Calculated properties

Re adatom on Pt(111) by RPBE (remark: the same calculation in r2SCAN+rVV10 missed its lab check on metal adatoms) -> adsorption energy from the free atom (negative if bound) -4.518 eV
Mn/Cu(110) (single adatom, 1.5% biaxial tensile strain) by r²SCAN+rVV10 (remark: this method missed its lab check on metal adatoms) -> adsorption energy from the free atom (negative if bound) -3.149 eV
Mg adatom on Ir(100) by r²SCAN+rVV10 (remark: this method missed its lab check on metal adatoms) -> adsorption energy from the free atom (negative if bound) -3.911 eV
Pt/Al(111) (single adatom, 1.5% biaxial tensile strain) by r²SCAN+rVV10 (remark: this method missed its lab check on metal adatoms; the adatom is metastable, as it's lower once it enters or rearranges the surface) -> adsorption energy from the free atom (negative if bound) -6.509 eV